Computed values

[r2SCAN] β-Ga2O3 (C2/m) with V on 1.67% of the Ga sites (6.3×10²⁰ cm⁻³), periodic array of neutral dopants, site beside 6 O, at the undoped r2SCAN lattice, no spin-orbit coupling (remark: not checked against measurements): calculated mean energy of the second-lowest majority-spin V d level in the gap above the valence band edge = 2.28 eV, calculated bottom of the second-lowest majority-spin V d level in the gap (above the valence band edge) = 2.28 eV, calculated top of the second-lowest majority-spin V d level in the gap (above the valence band edge) = 2.28 eV, filling of the second-lowest majority-spin V d level in the gap = 100 %, share on V of the second-lowest majority-spin V d level in the gap = 85 %